First-principles data

r2SCAN meta-GGA run on tetragonal Ba2Ag2TeSF2 (P4mm) finished: mean net atomic charge of Ag from Bader analysis = 0.22 e, mean net atomic charge of Ba from Bader analysis = 1.59 e, mean net atomic charge of Te from Bader analysis = -0.84 e, mean net atomic charge of S from Bader analysis = -1.07 e, mean net atomic charge of F from Bader analysis = -0.86 e